Relaxed structures from a DFT study of interstitial N at the coincidence interface of B20 CoSi(001) with two sheets of graphene

They can include metastable forms and reference structures, such as a clean host or a free molecule. Learned potentials proposed many of the starting structures, and made any amorphous part.

A periodic cell (Co64NSi64), relaxed in r2SCAN+rVV10:
129
Lattice="0 8.7481 8.7481 8.7481 0 8.7481 8.7481 8.7481 0" pbc="T T T"
Si 2.86 2.868 1.496
Co 3.724 5.011 1.537
Si 7.216 7.257 1.503
Co 8.09 9.397 1.549
Co 1.538 1.549 2.82
Co 5.913 5.923 2.818
Si 5.047 3.688 2.855
Si 9.415 8.08 2.877
Si 3.686 1.492 3.671
Co 2.815 3.733 3.711
Co 7.184 3.731 3.733
Si 3.679 5.877 3.67
Si 8.046 5.884 3.697
Co 7.186 8.112 3.736
Co 11.562 8.099 3.724
Si 8.049 10.253 3.685
Co 5.028 2.814 4.976
Si 1.493 5.048 5.044
Si 5.88 5.063 5.038
Co 5.001 7.192 5.006
Co 9.376 7.204 5.014
Si 10.242 9.427 5.046
Co 9.373 11.57 4.993
Si 5.877 9.425 5.067
Si 11.623 11.585 5.798
Si 7.242 2.86 5.87
Co 3.745 5.026 5.879
Co 8.1 5.01 5.919
Si 2.853 7.239 5.874
Si 7.243 7.248 5.874
Si 11.607 7.24 5.87
Co 3.727 9.372 5.941
Co 8.106 9.387 5.918
Co 12.474 9.373 5.898
Si 7.233 11.618 5.873
Co 8.085 13.768 5.904
Co 5.929 1.53 7.186
Si 5.115 3.682 7.179
Si 9.425 3.689 7.245
Co 1.526 5.893 7.212
Co 5.932 5.927 7.18
Co 10.285 5.923 7.199
Si 5.06 8.064 7.241
Si 9.425 8.066 7.244
Si 13.792 8.062 7.236
Co 5.915 10.291 7.201
Co 10.291 10.307 7.188
Si 9.393 12.428 7.198
Co 11.695 12.51 7.863
Si 3.708 5.928 7.998
Si 12.446 10.255 8.025
Si 8.059 1.498 8.062
Co 7.204 3.734 8.099
Co 11.565 3.733 8.109
Si 8.064 5.879 8.059
Si 12.424 5.878 8.06
Co 2.813 8.115 8.098
Co 7.192 8.106 8.107
Co 11.566 8.113 8.101
Co 15.935 8.105 8.099
Si 3.682 10.249 8.069
Si 8.046 10.24 8.053
Co 7.177 12.49 8.101
Si 8.025 14.631 8.052
Co 9.377 2.826 9.383
Si 5.881 5.057 9.41
Si 10.24 5.056 9.426
Co 5.001 7.19 9.379
Co 9.377 7.202 9.383
Co 13.744 7.202 9.382
Si 1.495 9.442 9.431
Si 5.866 9.423 9.429
Si 10.238 9.427 9.434
Si 14.626 9.422 9.424
Co 9.3 11.523 9.376
Co 5.002 11.57 9.383
Co 13.788 11.566 9.361
Si 5.859 13.808 9.424
Si 10.1 13.956 9.406
Co 9.343 16.009 9.384
N 10.996 12.515 9.52
Si 7.231 7.238 10.246
Si 11.601 7.234 10.241
Si 15.988 11.617 10.249
Co 12.478 13.749 10.247
Si 11.601 15.993 10.239
Co 8.098 5.015 10.289
Co 3.724 9.381 10.287
Co 8.092 9.371 10.306
Co 12.479 9.372 10.283
Si 7.212 11.616 10.252
Co 8.073 13.761 10.313
Si 11.838 11.46 10.537
Si 9.42 3.69 11.605
Co 5.897 5.911 11.562
Co 10.28 5.918 11.565
Si 9.413 8.049 11.621
Si 5.044 8.057 11.61
Si 13.795 8.055 11.616
Co 5.913 10.284 11.566
Co 10.271 10.262 11.615
Co 14.651 10.29 11.577
Si 13.825 12.458 11.636
Co 10.268 14.688 11.584
Si 9.397 12.427 11.674
Si 8.05 5.876 12.43
Si 8.046 10.24 12.444
Si 12.419 14.618 12.434
Co 7.184 8.093 12.476
Co 11.558 8.092 12.483
Si 12.449 10.178 12.524
Co 11.583 12.468 12.541
Co 15.942 12.483 12.479
Co 13.747 15.94 13.749
Co 9.38 7.186 13.769
Si 5.869 9.418 13.794
Si 10.235 9.416 13.82
Co 9.372 11.56 13.785
Co 13.758 11.568 13.774
Si 10.236 13.807 13.813
Si 14.611 13.804 13.803
Si 15.975 15.987 14.617
Co 8.093 9.375 14.667
Si 11.613 11.611 14.652
Co 12.472 13.759 14.671
Co 14.646 14.672 15.941
Si 9.42 8.068 15.982
Co 10.287 10.29 15.952
Si 13.794 12.436 15.993

A periodic cell (C60Co48NSi48), relaxed in r2SCAN+rVV10 with the first 46 atoms held:
157
Lattice="8.7486 0 0 0 8.7486 0 1.9064 1.4703 21.3063" pbc="T T T"
C 3.593 1.201 15.536
C 2.238 1.596 15.544
C 1.842 2.95 15.548
C 3.99 8.596 15.549
C 5.925 1.786 15.564
C 4.571 2.179 15.555
C 8.259 2.369 15.584
C 6.903 2.764 15.576
C 9.238 3.348 15.565
C 4.177 3.535 15.566
C 2.821 3.928 15.556
C 6.508 4.119 15.555
C 5.155 4.514 15.559
C 8.843 4.702 15.559
C 7.488 5.097 15.554
C 2.426 5.284 15.564
C 9.821 5.679 15.573
C 4.761 5.868 15.554
C 3.407 6.262 15.568
C 7.092 6.451 15.572
C 5.738 6.847 15.556
C 9.427 7.034 15.595
C 8.072 7.43 15.605
C 3.01 7.617 15.573
C 1.655 8.012 15.579
C 5.343 8.201 15.555
C 7.677 8.786 15.586
C 6.32 9.18 15.57
C 10.008 9.366 15.568
C 8.655 9.762 15.577
Co 3.533 2.921 18.769
Co 7.903 2.899 18.754
Si 2.714 5.113 18.761
Si 7.092 5.099 18.757
Co 3.523 7.294 18.759
Co 7.903 7.28 18.751
Si 2.715 9.491 18.763
Si 7.088 9.472 18.757
Si 5.713 2.848 19.347
Si 10.085 2.848 19.347
Si 5.711 7.226 19.334
Si 10.083 7.224 19.342
Co 4.876 5.074 19.565
Co 9.248 5.068 19.566
Co 4.873 9.445 19.571
Co 9.249 9.444 19.57
Co 3.855 0.488 0.417
Co 8.23 0.488 0.418
Si 2.976 2.716 0.364
Si 7.351 2.715 0.365
Co 3.856 4.862 0.416
Co 8.23 4.861 0.417
Si 2.976 7.088 0.366
Si 7.351 7.088 0.365
Co 1.655 1.397 1.704
Co 6.03 1.397 1.701
Si 5.163 3.542 1.748
Co 1.655 5.77 1.703
Co 6.03 5.771 1.7
Si 0.788 7.916 1.749
Si 5.162 7.916 1.747
Si 0.79 3.542 1.751
Si 3.795 1.354 2.556
Si 8.172 1.353 2.557
Co 2.928 3.587 2.607
Co 7.303 3.586 2.606
Si 3.796 5.726 2.555
Si 8.171 5.724 2.556
Co 2.926 7.962 2.606
Co 7.301 7.96 2.605
Si 1.609 0.533 3.936
Si 5.982 0.534 3.928
Co 0.743 2.672 3.889
Co 5.112 2.675 3.882
Si 1.611 4.903 3.936
Si 5.986 4.908 3.929
Co 0.739 7.041 3.883
Co 5.111 7.047 3.88
Si 7.355 2.718 4.741
Si 2.973 7.095 4.74
Si 7.346 7.087 4.734
Co 3.842 0.495 4.789
Co 8.214 0.487 4.785
Si 2.973 2.72 4.75
Co 3.845 4.868 4.79
Co 8.222 4.857 4.793
Co 1.655 1.387 6.086
Co 6.036 1.407 6.063
Si 0.8 3.541 6.144
Si 5.177 3.558 6.114
Co 1.67 5.769 6.076
Co 6.04 5.775 6.067
Si 0.777 7.899 6.108
Si 5.159 7.925 6.114
Si 8.16 1.323 6.939
Si 3.798 1.371 6.932
Co 2.933 3.598 6.945
Co 7.315 3.565 6.948
Si 3.801 5.738 6.933
Si 8.176 5.712 6.935
Co 7.284 7.936 6.925
Co 2.917 7.964 6.935
Co 5.179 2.689 8.218
Co 0.774 7.03 8.239
Co 5.145 7.054 8.22
Co 0.756 2.606 8.257
Si 1.528 9.151 8.404
Si 5.959 9.27 8.412
Si 1.644 4.896 8.505
Si 6.019 4.91 8.456
Co 8.203 4.819 9.03
Si 7.359 6.982 9.034
Co 3.821 9.213 9.035
Co 8.087 9.179 9.042
Si 7.349 2.639 9.056
Si 3.168 2.855 9.113
Co 3.852 4.927 9.073
Si 2.985 7.035 9.057
N 2.147 1.566 9.57
C 3.55 1.172 12.304
C 7.237 1.362 12.282
C 5.883 1.756 12.278
C 9.571 1.945 12.319
C 8.218 2.34 12.305
C 3.154 2.526 12.309
C 1.8 2.923 12.312
C 5.488 3.11 12.283
C 4.134 3.504 12.283
C 7.82 3.694 12.286
C 6.465 4.089 12.281
C 1.405 4.276 12.283
C 8.799 4.673 12.268
C 3.737 4.86 12.26
C 2.382 5.255 12.274
C 6.07 5.443 12.271
C 4.717 5.839 12.264
C 8.404 6.028 12.267
C 7.048 6.422 12.268
C 1.987 6.609 12.283
C 9.383 7.005 12.277
C 4.322 7.193 12.283
C 2.967 7.588 12.296
C 6.653 7.776 12.261
C 5.299 8.171 12.27
C 8.989 8.361 12.279
C 7.633 8.756 12.262
C 2.571 8.943 12.313
C 1.218 9.339 12.312
C 4.904 9.526 12.273
Si 3.523 2.019 20.863
Si 7.896 2.014 20.859
Co 2.642 4.162 20.855
Co 7.017 4.156 20.853
Si 3.524 6.394 20.859
Si 7.897 6.389 20.856
Co 2.641 8.534 20.854
Co 7.016 8.529 20.852

A periodic cell (C60Co48NSi48), relaxed in r2SCAN+rVV10 with the first 46 atoms held:
157
Lattice="8.7486 0 0 0 8.7486 0 1.9064 1.4703 21.3063" pbc="T T T"
C 3.593 1.201 15.536
C 2.238 1.596 15.544
C 1.842 2.95 15.548
C 3.99 8.596 15.549
C 5.925 1.786 15.564
C 4.571 2.179 15.555
C 8.259 2.369 15.584
C 6.903 2.764 15.576
C 9.238 3.348 15.565
C 4.177 3.535 15.566
C 2.821 3.928 15.556
C 6.508 4.119 15.555
C 5.155 4.514 15.559
C 8.843 4.702 15.559
C 7.488 5.097 15.554
C 2.426 5.284 15.564
C 9.821 5.679 15.573
C 4.761 5.868 15.554
C 3.407 6.262 15.568
C 7.092 6.451 15.572
C 5.738 6.847 15.556
C 9.427 7.034 15.595
C 8.072 7.43 15.605
C 3.01 7.617 15.573
C 1.655 8.012 15.579
C 5.343 8.201 15.555
C 7.677 8.786 15.586
C 6.32 9.18 15.57
C 10.008 9.366 15.568
C 8.655 9.762 15.577
Co 3.533 2.921 18.769
Co 7.903 2.899 18.754
Si 2.714 5.113 18.761
Si 7.092 5.099 18.757
Co 3.523 7.294 18.759
Co 7.903 7.28 18.751
Si 2.715 9.491 18.763
Si 7.088 9.472 18.757
Si 5.713 2.848 19.347
Si 10.085 2.848 19.347
Si 5.711 7.226 19.334
Si 10.083 7.224 19.342
Co 4.876 5.074 19.565
Co 9.248 5.068 19.566
Co 4.873 9.445 19.571
Co 9.249 9.444 19.57
Co 3.857 0.49 0.418
Co 8.23 0.49 0.418
Si 2.978 2.718 0.364
Si 7.352 2.717 0.366
Co 3.858 4.863 0.417
Co 8.231 4.864 0.417
Si 2.979 7.09 0.365
Si 7.351 7.09 0.366
Co 1.658 1.401 1.703
Co 6.032 1.399 1.703
Si 0.791 3.546 1.749
Si 5.166 3.544 1.75
Co 1.658 5.775 1.702
Co 6.032 5.772 1.702
Si 0.79 7.921 1.748
Si 5.165 7.918 1.748
Si 3.801 1.357 2.557
Si 8.172 1.358 2.557
Co 2.932 3.59 2.605
Co 7.305 3.591 2.607
Si 3.8 5.728 2.556
Si 8.173 5.73 2.556
Co 2.93 7.965 2.605
Co 7.302 7.966 2.606
Si 1.612 0.54 3.928
Si 5.987 0.538 3.937
Co 0.742 2.68 3.882
Co 5.121 2.677 3.889
Si 1.616 4.914 3.93
Si 5.989 4.908 3.937
Co 5.117 7.046 3.883
Co 0.74 7.052 3.88
Si 2.984 2.725 4.741
Si 2.977 7.095 4.735
Si 7.351 7.101 4.74
Co 3.844 0.494 4.787
Co 8.22 0.501 4.789
Si 7.351 2.725 4.75
Co 3.852 4.864 4.795
Co 8.223 4.873 4.79
Co 1.667 1.414 6.064
Co 6.034 1.395 6.087
Si 5.18 3.549 6.144
Si 0.809 3.565 6.114
Co 1.673 5.783 6.067
Co 6.048 5.776 6.077
Si 0.791 7.933 6.113
Si 5.156 7.907 6.109
Si 3.792 1.337 6.94
Si 8.178 1.375 6.932
Co 2.947 3.576 6.948
Co 7.311 3.604 6.945
Si 3.807 5.721 6.941
Si 8.182 5.745 6.928
Co 2.916 7.947 6.926
Co 7.294 7.971 6.934
Co 0.813 2.693 8.217
Co 5.153 7.04 8.241
Co 0.779 7.062 8.217
Co 5.14 2.618 8.26
Si 5.909 9.162 8.408
Si 1.592 9.277 8.414
Si 1.655 4.919 8.455
Si 6.022 4.905 8.508
Co 3.83 4.837 9.048
Si 2.991 7.004 9.039
Si 7.364 7.034 9.049
Co 3.721 9.204 9.044
Co 8.201 9.208 9.033
Si 2.981 2.658 9.061
Si 7.554 2.863 9.11
Co 8.24 4.932 9.06
N 6.543 1.571 9.577
C 1.358 4.188 12.246
C 3.692 4.77 12.232
C 2.336 5.166 12.233
C 1.941 6.52 12.246
C 3.505 1.083 12.27
C 5.837 1.667 12.349
C 9.524 1.855 12.289
C 8.169 2.249 12.333
C 3.108 2.438 12.271
C 1.753 2.834 12.26
C 5.441 3.019 12.317
C 4.088 3.415 12.272
C 7.773 3.603 12.301
C 6.418 3.999 12.305
C 8.753 4.583 12.254
C 6.024 5.353 12.281
C 4.671 5.75 12.256
C 8.357 5.938 12.261
C 7.002 6.333 12.284
C 9.336 6.916 12.261
C 4.276 7.104 12.272
C 2.921 7.498 12.259
C 6.607 7.687 12.303
C 5.253 8.082 12.296
C 8.941 8.271 12.285
C 7.586 8.667 12.324
C 2.525 8.854 12.261
C 1.171 9.25 12.276
C 4.86 9.437 12.304
C 7.191 1.271 12.365
Si 3.524 2.02 20.863
Si 7.898 2.015 20.86
Co 2.643 4.163 20.855
Co 7.019 4.157 20.853
Si 3.525 6.395 20.859
Si 7.898 6.391 20.857
Co 2.641 8.536 20.854
Co 7.018 8.53 20.852

A periodic cell (C60Co48NSi48), relaxed in r2SCAN+rVV10 with the first 46 atoms held:
157
Lattice="8.7486 0 0 0 8.7486 0 1.9064 1.4703 21.3063" pbc="T T T"
C 3.593 1.201 15.536
C 2.238 1.596 15.544
C 1.842 2.95 15.548
C 3.99 8.596 15.549
C 5.925 1.786 15.564
C 4.571 2.179 15.555
C 8.259 2.369 15.584
C 6.903 2.764 15.576
C 9.238 3.348 15.565
C 4.177 3.535 15.566
C 2.821 3.928 15.556
C 6.508 4.119 15.555
C 5.155 4.514 15.559
C 8.843 4.702 15.559
C 7.488 5.097 15.554
C 2.426 5.284 15.564
C 9.821 5.679 15.573
C 4.761 5.868 15.554
C 3.407 6.262 15.568
C 7.092 6.451 15.572
C 5.738 6.847 15.556
C 9.427 7.034 15.595
C 8.072 7.43 15.605
C 3.01 7.617 15.573
C 1.655 8.012 15.579
C 5.343 8.201 15.555
C 7.677 8.786 15.586
C 6.32 9.18 15.57
C 10.008 9.366 15.568
C 8.655 9.762 15.577
Co 3.533 2.921 18.769
Co 7.903 2.899 18.754
Si 2.714 5.113 18.761
Si 7.092 5.099 18.757
Co 3.523 7.294 18.759
Co 7.903 7.28 18.751
Si 2.715 9.491 18.763
Si 7.088 9.472 18.757
Si 5.713 2.848 19.347
Si 10.085 2.848 19.347
Si 5.711 7.226 19.334
Si 10.083 7.224 19.342
Co 4.876 5.074 19.565
Co 9.248 5.068 19.566
Co 4.873 9.445 19.571
Co 9.249 9.444 19.57
Co 3.856 0.489 0.417
Co 8.23 0.488 0.418
Si 2.976 2.717 0.364
Si 7.351 2.716 0.365
Co 3.856 4.864 0.415
Co 8.23 4.864 0.416
Si 2.977 7.09 0.366
Si 7.351 7.09 0.365
Co 1.656 1.399 1.703
Co 6.031 1.399 1.7
Si 0.789 3.545 1.748
Si 5.162 3.544 1.745
Co 1.655 5.773 1.702
Co 6.03 5.773 1.7
Si 5.163 7.918 1.747
Si 0.79 7.918 1.75
Si 3.796 1.355 2.555
Si 8.172 1.353 2.555
Co 2.926 3.591 2.605
Co 7.301 3.589 2.604
Si 3.796 5.731 2.555
Si 8.172 5.73 2.555
Co 2.929 7.964 2.606
Co 7.303 7.963 2.604
Si 1.612 0.533 3.935
Si 5.986 0.537 3.927
Co 0.74 2.671 3.882
Co 5.111 2.677 3.878
Si 1.61 4.912 3.935
Si 5.982 4.913 3.927
Co 0.744 7.05 3.888
Co 5.112 7.052 3.881
Si 2.973 2.726 4.739
Si 7.347 2.718 4.733
Si 2.974 7.099 4.749
Si 7.355 7.096 4.739
Co 3.845 0.498 4.789
Co 8.223 0.486 4.792
Co 3.843 4.874 4.788
Co 8.215 4.866 4.784
Co 1.67 1.399 6.074
Co 6.04 1.406 6.063
Si 0.779 3.531 6.107
Si 5.16 3.557 6.112
Co 1.657 5.768 6.086
Co 6.037 5.787 6.062
Si 0.801 7.921 6.142
Si 5.178 7.937 6.111
Si 8.176 1.344 6.931
Si 3.802 1.372 6.928
Co 2.918 3.598 6.934
Co 7.284 3.57 6.922
Si 3.799 5.749 6.935
Si 8.163 5.705 6.937
Co 7.315 7.941 6.945
Co 2.933 7.978 6.944
Co 0.776 2.66 8.236
Co 5.148 2.688 8.219
Co 5.179 7.068 8.216
Co 0.759 6.989 8.257
Si 1.535 4.784 8.405
Si 5.961 4.902 8.419
Si 6.017 9.291 8.44
Si 1.643 9.279 8.502
Si 7.363 2.618 9.028
Co 3.82 4.844 9.048
Co 8.099 4.812 9.035
Co 8.195 9.199 9.024
Si 2.987 2.669 9.055
Si 7.348 7.014 9.057
Si 3.173 7.242 9.115
Co 3.856 9.313 9.064
N 2.15 5.953 9.571
C 4.906 9.468 12.249
C 3.55 1.115 12.271
C 7.238 1.305 12.265
C 5.884 1.7 12.251
C 9.572 1.889 12.287
C 8.218 2.284 12.281
C 3.156 2.47 12.285
C 1.801 2.867 12.29
C 5.489 3.054 12.261
C 4.134 3.448 12.278
C 7.822 3.638 12.267
C 6.466 4.033 12.268
C 1.407 4.222 12.304
C 8.802 4.617 12.277
C 3.737 4.803 12.296
C 2.383 5.199 12.34
C 6.071 5.386 12.276
C 4.718 5.782 12.287
C 8.406 5.972 12.29
C 7.05 6.365 12.278
C 9.384 6.949 12.324
C 4.322 7.136 12.303
C 2.966 7.53 12.335
C 6.654 7.719 12.268
C 5.3 8.114 12.269
C 8.989 8.303 12.298
C 7.634 8.699 12.267
C 2.571 8.886 12.309
C 1.218 9.283 12.303
C 1.988 6.553 12.356
Si 3.523 2.019 20.863
Si 7.897 2.015 20.859
Co 2.642 4.162 20.854
Co 7.017 4.157 20.852
Si 3.524 6.395 20.859
Si 7.897 6.391 20.856
Co 2.641 8.535 20.854
Co 7.016 8.53 20.852

A periodic cell (C60Co48NSi48), relaxed in r2SCAN+rVV10 with the first 46 atoms held:
157
Lattice="8.7486 0 0 0 8.7486 0 1.9064 1.4703 21.3063" pbc="T T T"
C 3.593 1.201 15.536
C 2.238 1.596 15.544
C 1.842 2.95 15.548
C 3.99 8.596 15.549
C 5.925 1.786 15.564
C 4.571 2.179 15.555
C 8.259 2.369 15.584
C 6.903 2.764 15.576
C 9.238 3.348 15.565
C 4.177 3.535 15.566
C 2.821 3.928 15.556
C 6.508 4.119 15.555
C 5.155 4.514 15.559
C 8.843 4.702 15.559
C 7.488 5.097 15.554
C 2.426 5.284 15.564
C 9.821 5.679 15.573
C 4.761 5.868 15.554
C 3.407 6.262 15.568
C 7.092 6.451 15.572
C 5.738 6.847 15.556
C 9.427 7.034 15.595
C 8.072 7.43 15.605
C 3.01 7.617 15.573
C 1.655 8.012 15.579
C 5.343 8.201 15.555
C 7.677 8.786 15.586
C 6.32 9.18 15.57
C 10.008 9.366 15.568
C 8.655 9.762 15.577
Co 3.533 2.921 18.769
Co 7.903 2.899 18.754
Si 2.714 5.113 18.761
Si 7.092 5.099 18.757
Co 3.523 7.294 18.759
Co 7.903 7.28 18.751
Si 2.715 9.491 18.763
Si 7.088 9.472 18.757
Si 5.713 2.848 19.347
Si 10.085 2.848 19.347
Si 5.711 7.226 19.334
Si 10.083 7.224 19.342
Co 4.876 5.074 19.565
Co 9.248 5.068 19.566
Co 4.873 9.445 19.571
Co 9.249 9.444 19.57
Co 3.855 0.488 0.417
Co 8.229 0.489 0.418
Si 2.976 2.717 0.363
Si 7.349 2.716 0.366
Co 3.855 4.864 0.416
Co 8.228 4.864 0.416
Si 2.976 7.09 0.365
Si 7.349 7.09 0.366
Co 1.655 1.401 1.702
Co 6.028 1.397 1.702
Si 0.786 3.546 1.747
Si 5.161 3.543 1.748
Co 1.654 5.774 1.701
Co 6.027 5.772 1.702
Si 0.788 7.919 1.749
Si 5.163 7.916 1.75
Si 3.795 1.353 2.556
Si 8.168 1.355 2.555
Co 2.925 3.589 2.604
Co 7.298 3.591 2.606
Si 3.796 5.73 2.556
Si 8.168 5.73 2.556
Co 2.927 7.963 2.605
Co 7.3 7.963 2.607
Si 1.61 0.537 3.928
Si 5.983 0.532 3.935
Co 0.734 2.677 3.88
Co 5.111 2.671 3.883
Si 1.606 4.913 3.928
Si 5.98 4.911 3.936
Co 5.115 7.049 3.889
Co 0.736 7.052 3.882
Si 2.97 2.719 4.734
Si 7.344 2.725 4.74
Si 2.978 7.097 4.741
Si 7.345 7.097 4.749
Co 3.845 0.487 4.793
Co 8.217 0.497 4.788
Co 3.837 4.867 4.787
Co 8.214 4.873 4.789
Co 1.663 1.407 6.064
Co 6.04 1.399 6.074
Si 5.149 3.531 6.107
Si 0.783 3.557 6.113
Co 1.659 5.786 6.064
Co 6.026 5.767 6.087
Si 0.8 7.937 6.113
Si 5.17 7.92 6.142
Si 3.797 1.347 6.935
Si 8.172 1.368 6.924
Co 2.907 3.573 6.926
Co 7.288 3.596 6.934
Si 3.782 5.707 6.943
Si 8.171 5.746 6.935
Co 2.938 7.946 6.948
Co 7.302 7.973 6.942
Co 0.769 2.683 8.217
Co 5.145 2.663 8.238
Co 0.803 7.067 8.217
Co 5.128 6.99 8.258
Si 5.898 4.783 8.401
Si 1.584 4.9 8.422
Si 1.641 9.291 8.447
Si 6.01 9.277 8.498
Si 2.983 2.629 9.036
Si 7.357 2.657 9.049
Co 8.193 4.833 9.045
Co 3.819 9.214 9.034
Co 3.714 4.825 9.055
Si 2.97 7.03 9.065
Si 7.539 7.231 9.106
Co 8.223 9.3 9.052
N 6.526 5.939 9.572
C 3.578 1.151 12.243
C 3.182 2.507 12.238
C 1.827 2.902 12.242
C 4.162 3.484 12.243
C 1.431 4.257 12.242
C 3.766 4.84 12.234
C 2.409 5.235 12.239
C 7.264 1.341 12.311
C 5.91 1.735 12.283
C 9.597 1.924 12.271
C 8.243 2.319 12.3
C 5.515 3.09 12.275
C 7.846 3.673 12.294
C 6.491 4.07 12.314
C 8.825 4.653 12.269
C 6.098 5.422 12.343
C 4.745 5.818 12.298
C 8.429 6.008 12.316
C 2.014 6.589 12.269
C 9.409 6.986 12.299
C 4.35 7.171 12.301
C 2.994 7.566 12.276
C 6.681 7.754 12.344
C 5.327 8.149 12.308
C 9.015 8.34 12.308
C 7.66 8.734 12.323
C 2.598 8.922 12.263
C 1.245 9.318 12.278
C 4.934 9.504 12.264
C 7.076 6.401 12.367
Si 3.522 2.02 20.863
Si 7.896 2.015 20.859
Co 2.64 4.163 20.854
Co 7.017 4.157 20.853
Si 3.523 6.395 20.859
Si 7.896 6.39 20.856
Co 2.64 8.535 20.854
Co 7.016 8.53 20.852

A periodic cell (C60Co48NSi48), relaxed in r2SCAN+rVV10 with the first 46 atoms held:
157
Lattice="8.7486 0 0 0 8.7486 0 1.9064 1.4703 21.3063" pbc="T T T"
C 3.593 1.201 15.536
C 2.238 1.596 15.544
C 1.842 2.95 15.548
C 3.99 8.596 15.549
C 5.925 1.786 15.564
C 4.571 2.179 15.555
C 8.259 2.369 15.584
C 6.903 2.764 15.576
C 9.238 3.348 15.565
C 4.177 3.535 15.566
C 2.821 3.928 15.556
C 6.508 4.119 15.555
C 5.155 4.514 15.559
C 8.843 4.702 15.559
C 7.488 5.097 15.554
C 2.426 5.284 15.564
C 9.821 5.679 15.573
C 4.761 5.868 15.554
C 3.407 6.262 15.568
C 7.092 6.451 15.572
C 5.738 6.847 15.556
C 9.427 7.034 15.595
C 8.072 7.43 15.605
C 3.01 7.617 15.573
C 1.655 8.012 15.579
C 5.343 8.201 15.555
C 7.677 8.786 15.586
C 6.32 9.18 15.57
C 10.008 9.366 15.568
C 8.655 9.762 15.577
Co 3.533 2.921 18.769
Co 7.903 2.899 18.754
Si 2.714 5.113 18.761
Si 7.092 5.099 18.757
Co 3.523 7.294 18.759
Co 7.903 7.28 18.751
Si 2.715 9.491 18.763
Si 7.088 9.472 18.757
Si 5.713 2.848 19.347
Si 10.085 2.848 19.347
Si 5.711 7.226 19.334
Si 10.083 7.224 19.342
Co 4.876 5.074 19.565
Co 9.248 5.068 19.566
Co 4.873 9.445 19.571
Co 9.249 9.444 19.57
Co 3.859 0.491 0.414
Co 8.232 0.492 0.413
Si 2.979 2.719 0.36
Si 7.353 2.718 0.362
Co 3.859 4.866 0.412
Co 8.232 4.867 0.412
Si 2.98 7.092 0.362
Si 7.352 7.092 0.363
Co 1.66 1.402 1.698
Co 6.034 1.4 1.696
Si 0.793 3.548 1.741
Si 5.167 3.546 1.741
Co 1.659 5.778 1.696
Co 6.032 5.775 1.696
Si 0.792 7.922 1.743
Si 5.167 7.92 1.745
Si 8.174 1.359 2.549
Si 8.174 5.735 2.548
Si 3.802 1.358 2.55
Co 2.932 3.593 2.595
Co 7.305 3.595 2.594
Si 3.804 5.733 2.551
Co 2.932 7.966 2.598
Co 7.305 7.969 2.6
Si 1.614 0.54 3.921
Si 5.987 0.54 3.925
Co 0.74 2.681 3.871
Co 5.12 2.682 3.873
Si 1.616 4.917 3.915
Si 5.988 4.915 3.926
Co 0.738 7.058 3.876
Co 5.12 7.057 3.883
Si 2.987 2.726 4.725
Si 7.35 2.735 4.727
Si 2.983 7.103 4.73
Si 7.351 7.11 4.743
Co 3.849 0.493 4.779
Co 8.22 0.498 4.787
Co 3.851 4.864 4.78
Co 8.224 4.875 4.773
Co 1.68 1.423 6.042
Co 1.679 5.783 6.042
Co 6.058 1.407 6.052
Si 5.173 3.545 6.132
Si 0.805 3.567 6.101
Co 6.061 5.778 6.058
Si 0.79 7.935 6.117
Si 5.181 7.938 6.129
Si 3.811 1.345 6.924
Si 8.183 1.396 6.902
Co 2.938 3.579 6.929
Co 7.305 3.609 6.921
Si 3.798 5.713 6.918
Si 8.196 5.738 6.91
Co 2.911 7.956 6.924
Co 7.308 7.993 6.967
Co 0.805 2.7 8.192
Co 0.786 7.042 8.206
Co 5.111 6.989 8.171
Co 5.179 2.619 8.252
Si 1.639 4.905 8.438
Si 1.639 9.293 8.403
Si 6.003 4.871 8.473
Si 5.962 9.207 8.651
Si 3.009 2.639 9.037
Si 7.397 2.71 9.025
Co 3.818 4.814 9.035
Co 8.218 4.854 9.026
Si 2.985 7 9.031
Co 3.768 9.198 9.02
Co 8.276 9.34 9.011
Si 7.382 6.944 9.061
N 6.953 8.401 9.905
C 3.114 2.414 12.238
C 1.758 2.809 12.23
C 4.094 3.391 12.234
C 1.363 4.164 12.221
C 3.698 4.748 12.209
C 2.34 5.143 12.22
C 3.511 1.058 12.272
C 9.528 1.831 12.293
C 8.173 2.224 12.338
C 5.447 2.996 12.287
C 7.778 3.58 12.291
C 6.424 3.977 12.297
C 8.757 4.56 12.252
C 6.03 5.332 12.313
C 4.677 5.727 12.279
C 8.362 5.916 12.321
C 1.945 6.497 12.272
C 9.341 6.894 12.335
C 4.282 7.081 12.322
C 2.927 7.475 12.291
C 2.529 8.829 12.287
C 1.174 9.225 12.32
C 4.866 9.411 12.34
C 7.197 1.247 12.421
C 5.844 1.642 12.355
C 7.007 6.311 12.383
C 5.26 8.057 12.395
C 8.944 8.248 12.399
C 6.613 7.663 12.459
C 7.592 8.642 12.472
Co 7.019 8.531 20.85
Si 3.525 2.021 20.861
Si 7.898 2.016 20.857
Co 2.644 4.164 20.852
Co 7.019 4.158 20.85
Si 3.526 6.396 20.856
Si 7.899 6.392 20.854
Co 2.642 8.536 20.851
